DFT results

ordered Sn0.875Si0.125 (space group R3m) by r2SCAN+SOC -> density of states N(E) averaged over approximately E_F ± 0.2 eV 0.041 states/eV per atom
B35 FeGe, -3% biaxial strain in the (10-10) plane by LDA -> net magnetic moment μ 0.67 μ_B/atom [expt.: unstrained FeGe (B20, P213): saturation moment per atom 0.5 μB (bulk, field-saturated helimagnet)]
CdScInO4 (space group Imma) by LDA -> E_f -2.46 eV per atom
Zr2InN (space group R3m) by MACE-MPA-0 (machine-learned potential) -> lowest q = 0 optical phonon frequency ν_opt (minus sign if imaginary) 79.19 cm-1
MgYGaGe2 (space group P3m1) by LDA -> density of states N(E) averaged over approximately E_F ± 0.2 eV 0.178 states/eV per atom
ilmenite-type CaSnO3, -1% biaxial strain in the (0001) plane by HSE06 -> calculated E_g (direct) 5.228 eV
Ir2ZnZr (space group I4/mmm) by PET-OMat-S (machine-learned potential) -> mean atomic volume 16.0 Å3/atom
SrBi2O4 (space group C2/m), +1.5% biaxial strain in the (100) plane, other dimensions held by LDA -> calculated energy gap 2.57 eV